WC run on zincblende tin carbide (F-43m, no. 216) (remark: doubtful: it includes the strain energy of another functional's geometry) finished: formation energy = 0.82 eV atom⁻¹
DFT-PBE run on Sr2Pt3O8 (strontium platinum oxide) (R-3m, no. 166) finished: formation energy = -1.34 eV atom⁻¹